Simulation summary

[r2SCAN + transition-state theory with r2SCAN vibrations] moly disilicide (MoSi₂) in I4/mmm, Si_Mo-V_Mo pair (remark: this method missed its lab check on diffusion in compounds; a lower path may exist): log10 of the defect diffusion coefficient along the c axis in cm²/s at 300 °C = -56.5
[r2SCAN + transition-state theory with r2SCAN vibrations] Si monovacancy on the Si termination of MnP-type PdSi(001), bulk-terminated, minimum-surface-energy termination (remark: this method missed its lab check on pure metals' adatoms; its lowest form is 2 × Si vacancy plus Si adatom; a lower path may exist; a lower form of the defect may exist; may depend on the cell's size; may not be converged with the cell's size; this ideal face wouldn't be stable in equilibrium): decimal logarithm of the defect diffusivity in cm²/s for surface migration along [010] at 300 °C = -10.7